First-principles data

Task: estimate the hybrid DFT (HSE06) result for the point defect Ni_Al in w-AlN (charge +1, spin 1, about C3v symmetry, nucleus: N with 4 Al at 1.89 to 1.90 Å, 4.76 Å from the atom with the most spin, mean of 3 alike) (remark: may be spin-contaminated).
Answer: smallest-magnitude principal value of the ¹⁴N hyperfine tensor 0.37 MHz, nitrogen-14 hyperfine interaction tensor eigenvalue with the middle absolute value 0.38 MHz, A(¹⁴N) principal value (largest in magnitude) -1.52 MHz and core polarisation term of the ¹⁴N isotropic HFCC 0.66 MHz

Task: estimate the hybrid DFT (HSE06) result for the (H_i–O_N) defect complex in hexagonal BN (at the measured lattice, charge +1, spin 1/2, about Cs symmetry, nucleus: N with 3 B at 1.46 Å, 1.81 Å from the atom with the most spin).
Answer: smallest-magnitude principal value of the ¹⁴N hyperfine tensor 12.0 MHz, nitrogen-14 hyperfine interaction tensor eigenvalue with the middle absolute value 12.0 MHz, A(¹⁴N) principal value (largest in magnitude) 39.2 MHz and core polarisation term of the ¹⁴N isotropic HFCC -8.64 MHz

Q: What does hybrid DFT (HSE06) give for the (Zr_Hf–N_O) defect complex in monoclinic HfO2 (charge 0, spin 1/2, on the O site with 3 Hf at a mean 2.08 Å, about C1 symmetry, nucleus: N with 2 Hf at 2.10 to 2.11 Å and 1 Zr at 2.19 Å, part of the defect and with the most spin) (remark: this charge is never the stable one)?
A: The smallest-magnitude principal value of the ¹⁴N hyperfine tensor is -19.7 MHz, the nitrogen-14 hyperfine interaction tensor eigenvalue with the middle absolute value is -20.6 MHz, the A(¹⁴N) principal value (largest in magnitude) is 88.3 MHz and the core polarisation term of the ¹⁴N isotropic HFCC is -36.4 MHz.

Q: What does hybrid DFT (HSE06) give for the (C_N–C_N) defect complex in sinoite (N2OSi2) (charge 0, spin 1, about C1 symmetry, nucleus: N with 3 Si at 1.72 to 1.73 Å, 2.83 Å from the atom with the most spin)?
A: The smallest-magnitude principal value of the ¹⁴N hyperfine tensor is 2.92 MHz, the nitrogen-14 hyperfine interaction tensor eigenvalue with the middle absolute value is 3.01 MHz, the A(¹⁴N) principal value (largest in magnitude) is 5.39 MHz and the core polarisation term of the ¹⁴N isotropic HFCC is -0.70 MHz.

Task: estimate the hybrid DFT (HSE06) result for the point defect N_O in bixbyite In2O3 (Ia-3) (charge +2, spin 1/2, about C1 symmetry, nucleus: N with 1 O at 1.39 Å and 3 In at 2.29 to 2.32 Å, part of the defect and with the most spin).
Answer: smallest-magnitude principal value of the ¹⁴N hyperfine tensor -5.27 MHz, nitrogen-14 hyperfine interaction tensor eigenvalue with the middle absolute value -8.71 MHz, A(¹⁴N) principal value (largest in magnitude) 93.5 MHz and core polarisation term of the ¹⁴N isotropic HFCC -33.8 MHz

Task: estimate the hybrid DFT (HSE06) result for the point defect Au_i in wurtzite GaN (P6_3mc) (charge +2, spin 1/2, about Cs symmetry, nucleus: N with 4 Ga at 1.92 to 1.95 Å, 2.91 Å from the atom with the most spin, mean of 2 alike).
Answer: smallest-magnitude principal value of the ¹⁴N hyperfine tensor 2.01 MHz, nitrogen-14 hyperfine interaction tensor eigenvalue with the middle absolute value 2.05 MHz, A(¹⁴N) principal value (largest in magnitude) 7.39 MHz and core polarisation term of the ¹⁴N isotropic HFCC -1.66 MHz

Q: What does hybrid DFT (HSE06) give for N on Si's site next to S on Si's site in diamond cubic Si (Fd-3m) (charge 0, spin 1/2, about C3v symmetry, nucleus: N with 3 Si at 1.83 Å, part of the defect, 4.48 Å from the atom with the most spin) (remark: the cell is far too small for this state; sensitive to the k-mesh)?
A: The smallest-magnitude principal value of the ¹⁴N hyperfine tensor is 22.2 MHz, the nitrogen-14 hyperfine interaction tensor eigenvalue with the middle absolute value is 22.2 MHz, the A(¹⁴N) principal value (largest in magnitude) is 23.2 MHz and the core polarisation term of the ¹⁴N isotropic HFCC is 0.36 MHz.

Task: estimate the hybrid DFT (HSE06) result for the point defect Ir_i in β-N4Si3 (charge 0, spin 1/2, about C1 symmetry, nucleus: N with 3 Si at 1.74 to 1.79 Å and 1 Ir at 2.43 Å, 2.43 Å from the atom with the most spin).
Answer: smallest-magnitude principal value of the ¹⁴N hyperfine tensor 22.2 MHz, nitrogen-14 hyperfine interaction tensor eigenvalue with the middle absolute value 22.4 MHz, A(¹⁴N) principal value (largest in magnitude) 42.2 MHz and core polarisation term of the ¹⁴N isotropic HFCC -6.12 MHz